Formula	Case	Theory	Remark	Result
O vacancy in the vicinity of the a-InGa3Zn2O8/a-HfO2 interface	1.7 Å into the amorphous InGa3Zn2O8 from interface 2, total charge +2, reaction: H in the O vacancy + H on a nearby anion → the vacancy + H2	r²SCAN + transition-state theory with a kT/h prefactor	one path at one site in one model; not checked against measurements	lg(kf/s⁻¹), ZPE-corrected, at 125 °C 5.9; lg(kf/s⁻¹), ZPE-corrected, at 400 °C 9.0; log10 kr (s⁻¹, ZPE-corrected, T = 125 °C) 9.2; log10 kr (s⁻¹, ZPE-corrected, T = 400 °C) 10.9
a regular Si-Si bond near the interface of Si4O5N2 on Si(001)	0.1 Å into the amorphous Si4O5N2 from interface 2, total charge 0, reaction: Si-Si + H2 → Si-H + H-Si	r²SCAN+rVV10 + transition-state theory with a kT/h prefactor	one path at one site in one model; more than one step, with one saddle converged; not checked against measurements	lg(kf/s⁻¹), ZPE-corrected, at 125 °C -12.9; lg(kf/s⁻¹), ZPE-corrected, at 400 °C -2.1; log10 kr (s⁻¹, ZPE-corrected, T = 125 °C) 2.9; log10 kr (s⁻¹, ZPE-corrected, T = 400 °C) 7.2
near-interface Si dangling-bond defect (two Ge neighbors, one O neighbor) in HfO2/SiO2/strained Si0.75Ge0.25(001) (lattice-matched in plane to Si)	0.4 Å into the Si0.75Ge0.25 from interface 4, the lower (001) face of Si0.75Ge0.25 against SiO2, total charge 0, reaction: Si• + HCl → Si-Cl + H	r²SCAN + transition-state theory with a kT/h prefactor	one path at one site in one model; the released atom ends up bonded, not free; not checked against measurements	lg(kf/s⁻¹), ZPE-corrected, at 125 °C 3.7; lg(kf/s⁻¹), ZPE-corrected, at 400 °C 7.7
a regular Ga-O bond near the interface of amorphous HfO2 on amorphous InGaZn4O7	2.1 Å into the amorphous InGaZn4O7 from interface 1, total charge 0, reaction: Ga-O + H2 → Ga-H + H-O	r²SCAN+rVV10 + transition-state theory with a kT/h prefactor	one path at one site in one model; not checked against measurements	lg(kf/s⁻¹), ZPE-corrected, at 125 °C 10.5; lg(kf/s⁻¹), ZPE-corrected, at 400 °C 11.7
S vacancy near the interface between amorphous SiO2 and monolayer MoS2, SiO2 on top	1.5 Å into the monolayer MoS2 from interface 1, total charge +1, reaction: H in the S vacancy → the vacancy + H on a nearby anion	HSE06+D3(BJ) + transition-state theory with a kT/h prefactor	one path at one site in one model; may include a change elsewhere in the stack; not checked against measurements	lg(kf/s⁻¹), ZPE-corrected, at 125 °C -8.8; lg(kf/s⁻¹), ZPE-corrected, at 400 °C 0.3; log10 kr (s⁻¹, ZPE-corrected, T = 125 °C) -1.9; log10 kr (s⁻¹, ZPE-corrected, T = 400 °C) 4.4
Si DB with three O nearest neighbours near the interface of SiO2/4H-SiC, polar faces	4.6 Å into the amorphous SiO2 from interface 1, the Si face, (0001), of 4H-SiC against SiO2, total charge 0, reaction: Si• + HCl → Si-Cl + H	HSE06 + transition-state theory with a kT/h prefactor	one path at one site in one model; a higher saddle may be missing; not checked against measurements	lg(kf/s⁻¹), ZPE-corrected, at 125 °C 8.7; lg(kf/s⁻¹), ZPE-corrected, at 400 °C 10.7; log10 kr (s⁻¹, ZPE-corrected, T = 125 °C) 4.6; log10 kr (s⁻¹, ZPE-corrected, T = 400 °C) 8.2
a regular O atom near the interface of amorphous SiO2 on amorphous InGaZnO4 (model 2)	6.6 Å into the amorphous InGaZnO4 from interface 1, total charge +1, reaction: O-H → H on another O, sought towards the channel's middle	r²SCAN + transition-state theory with a kT/h prefactor	one path at one site in one model; not checked against measurements	lg(kf/s⁻¹), ZPE-corrected, at 125 °C 9.9; lg(kf/s⁻¹), ZPE-corrected, at 400 °C 11.4; log10 kr (s⁻¹, ZPE-corrected, T = 125 °C) -12.8; log10 kr (s⁻¹, ZPE-corrected, T = 400 °C) -2.1
Si dangling bond back-bonded to two Si atoms and one O atom near the interface of a Si(001)/SiO2/La-doped HfO2 stack	0.4 Å into the Si from interface 4, the lower (001) face of Si against SiO2, total charge 0, reaction: Si• + H2 → Si-H + H	r²SCAN+rVV10 + transition-state theory with a kT/h prefactor	one path at one site in one model; the released atom ends up bonded, not free; the same calculation in HSE06 missed its lab check	lg(kf/s⁻¹), ZPE-corrected, at 125 °C 1.2; lg(kf/s⁻¹), ZPE-corrected, at 400 °C 6.2; log10 kr (s⁻¹, ZPE-corrected, T = 125 °C) -3.8; log10 kr (s⁻¹, ZPE-corrected, T = 400 °C) 3.3
O monovacancy near the interface of ZnO(11-20) capped with amorphous Al2O3	5.5 Å into the ZnO from interface 1, total charge +1, reaction: H in the O vacancy → the vacancy + H on a nearby anion	HISS + transition-state theory with a kT/h prefactor	one path at one site in one model; not checked against measurements	lg(kf/s⁻¹), ZPE-corrected, at 125 °C -15.7; lg(kf/s⁻¹), ZPE-corrected, at 400 °C -3.8
O vacancy close to the Si(001)/SiO2 interface	0.0 Å into the Si from interface 1, total charge +1, reaction: Si-H-Si → Si-Si + H on a nearby anion	HSE06 + transition-state theory with a kT/h prefactor	one path at one site in one model; more than one step, with one saddle converged; not checked against measurements	lg(kf/s⁻¹), ZPE-corrected, at 125 °C -4.4; lg(kf/s⁻¹), ZPE-corrected, at 400 °C 2.9; log10 kr (s⁻¹, ZPE-corrected, T = 125 °C) -0.2; log10 kr (s⁻¹, ZPE-corrected, T = 400 °C) 5.4
SiO2/Si0.75Ge0.25(110) strained to Si	Si dangling bond (backed by three Si, a centre of the Pb family) near the interface, 0.7 Å into the Si0.75Ge0.25 from interface 2, total charge 0, reaction: Si• + H2 → Si-H + H	RPBE + transition-state theory with a kT/h prefactor	one path at one site in one model; the released atom ends up bonded, not free; the same calculation in HSE06 missed its lab check	lg(kf/s⁻¹), ZPE-corrected, at 125 °C 3.4; lg(kf/s⁻¹), ZPE-corrected, at 400 °C 7.5; log10 kr (s⁻¹, ZPE-corrected, T = 125 °C) 6.4; log10 kr (s⁻¹, ZPE-corrected, T = 400 °C) 9.3
O vacancy in the near-interface region of amorphous Al2O3 on (001)-oriented bixbyite In2O3	7.2 Å into the bixbyite In2O3 from interface 2, total charge +1, reaction: H in the O vacancy → the vacancy + H on a nearby anion	HISS + transition-state theory with a kT/h prefactor	one path at one site in one model; may include a change elsewhere in the stack; not checked against measurements	lg(kf/s⁻¹), ZPE-corrected, at 125 °C -8.9; lg(kf/s⁻¹), ZPE-corrected, at 400 °C 0.2; log10 kr (s⁻¹, ZPE-corrected, T = 125 °C) 6.5; log10 kr (s⁻¹, ZPE-corrected, T = 400 °C) 9.3